Computed values

Q: What does DFT (PBEsol) give for a (110)-oriented film of cadmium oxide (about 8 Å thick, with magnesium in place of the outermost cadmium) (remark: doubtful)?
A: The work function is 4.43 eV.